Simulation summary

Within r²SCAN+U, CsUMoO$_{6}$ (space group Imma) is found to have a Mo–O nearest-neighbor distance of 1.91 Å, a U–O nearest-neighbor distance of 2.06 Å and a Cs–O nearest-neighbor distance of 3.29 Å. Within r²SCAN+rVV10 shifted to the HSE06 gap, Ag2CuBr3 (space group P3m1) is found to have a n$_{∞}$ of 2.06, an electronic contribution to the dielectric constant of 4.24, a refractive index at a wavelength of 589 nm of 2.25, a birefringence Δn at long wavelengths of 0.110, a refractive-index anisotropy at 589 nm of 0.200 and an optical absorption edge at 1 μm⁻¹ (direct transitions only) of 1.99 eV. Within r2SCAN meta-GGA, Ta$_{4}$GeB (space group P4/mcc) is found to have a magnitude of the Ge quadrupole coupling constant of 57.0 MHz, a highest NQR transition frequency for Ge of 9.50 MHz, an EFG V$_{zz}$ (B) of 1.16 ×10²¹ V/m², an EFG asymmetry parameter η at the B site of 0.00, a magnitude of the B quadrupole coupling constant of 1.14 MHz and a highest NQR transition frequency for B of 0.571 MHz. KYbSe2 (space group R-3m) was studied in r²SCAN+rVV10, where its K$_{0}$ equals 40 GPa. Within r²SCAN+U, Ba$_{3}$BiFe$_{2}$O$_{9}$ (space group P$\bar{3}$m1) is found to have an ω$_{p}$ of 1.50 eV, a root-mean-square Fermi velocity of 3.99 ×10⁵ m/s, an electrical resistivity times electron MFP of 88.2 ×10⁻¹⁶ Ω m², a smallest principal plasma frequency of 0.19 eV, a Drude plasma energy (maximum over directions) of 1.83 eV and a ρ$_{0λ}$ along the best axis of 59.1 ×10⁻¹⁶ Ω m². La$_{4}$FeIn (space group Immm) was studied in r2SCAN meta-GGA, where its orbital-resolved DOS at E$_{F}$ for La 5d (eV⁻¹ per La atom) equals 0.80, its orbital-resolved DOS at E$_{F}$ for La 4f (eV⁻¹ per La atom) equals 0.093, its orbital-resolved DOS at E$_{F}$ for Fe 3d (eV⁻¹ per Fe atom) equals 0.45, its orbital-resolved DOS at E$_{F}$ for In 5s (eV⁻¹ per In atom) equals 0.023 and its orbital-resolved DOS at E$_{F}$ for In 5p (eV⁻¹ per In atom) equals 0.35. Ru$_{2}$TiAl (space group P4/mmm) was studied in r2SCAN meta-GGA, where its ε″ (interband, 3 eV) equals 25 and its ε″ (interband, 5 eV) equals 11. C$_{14}$H$_{14}$CdN$_{2}$O$_{5}$ (space group P$\bar{1}$) was studied in r²SCAN+rVV10, where its average atomic basin volume of nitrogen from Bader analysis equals 14.0 Å³, its average atomic basin volume of hydrogen from Bader analysis equals 5.5 Å³, its average atomic basin volume of cadmium from Bader analysis equals 15.9 Å³, its average atomic basin volume of carbon from Bader analysis equals 9.2 Å³ and its average atomic basin volume of oxygen from Bader analysis equals 16.7 Å³. Within r2SCAN meta-GGA, the Tb-Cu-Au compound TbCu₄Au (space group #216) (remark: metallic, and in good metals electrons carry most of the heat) is found to have a K/G of 3.04, a longitudinal elastic wave velocity (v$_{l}$) of 4.08 km/s, a transverse speed of sound of 1.95 km/s, a mean acoustic wave velocity of 2.20 km/s, a Debye temperature (Θ$_{D}$) of 267 K and a κ$_{min}$ of 0.74 W/mK. Y2RuIr3Si4 (space group P-4m2) was studied in r2SCAN meta-GGA, where its enthalpy of formation equals -1.10 eV per atom. Ti3NiAl2O (space group Fd-3m) was studied in r2SCAN meta-GGA, where its net spin moment equals 0.00 Bohr magnetons per atom. Kochi's catalyst (Li$_{2}$CuCl$_{4}$) (space group C2/m) was studied in r2SCAN meta-GGA, where its electron DOS mass m$_{de}$ equals 14 m₀, its effective density of states in the conduction band at 300 K equals 1.4e+21 cm⁻³, its E(next same-spin CB) − E(lowest CB) equals 4.16 eV, its hole effective mass equals 3.7 m₀, its m$_{dh}$* equals 4.9 m₀ and its valence band effective density of states N$_{v}$ at 300 K equals 2.7e+20 cm⁻³.